MgP2Pb (I-42d); HSE06; formation energy: -0.16 eV per atom
HfTiNi3CuGa2 (P3m1), 2 + 2 superlattice; PBEsol; calculated band gap: 0.00 eV